DFT results

amorphous InGaZnO4, O atom (bonded to 1 In and 3 Zn; to 1 In and 2 Zn without the defect; 3.10 Å from the defect) at an O vacancy (charge +2; the missing O was bonded to 1 In and 2 Ga; nearest metals In at 2.1 Å, Ga at 2.6 Å, Ga at 2.7 Å, Ga at 2.8 Å and Zn at 3.0 Å) by LAK on r2SCAN geometries (remark: such values missed their lab check; a learned potential made the glass; includes a lasting rearrangement of the glass) → ¹⁷O quadrupole coupling C_Q (eQV_zz/h) -3.67 MHz